The reaction SiH2(g) + Cl* → SiH2Cl* (insertion in a surface bond) at a surface Ge atom next to Si on chlorine-passivated silicon (001) surface with 2×1 periodicity (2.36 nm² cell) was studied in r²SCAN+rVV10, where its Si-Ge bond length of the newly formed bond in the product equals 2.40 Å and its Si-Cl bond length of the newly formed bond in the product equals 2.04 Å.
The reaction SiH2(g) + H* → SiH3* (insertion in a surface bond) at a surface Ge atom on hydrogen-passivated germanium (001) surface with 2×1 periodicity (2.56 nm² cell) was studied in r²SCAN+rVV10, where its Si-Ge bond length of the newly formed bond in the product equals 2.37 Å and its Si-H bond length of the newly formed bond in the product equals 1.48 Å.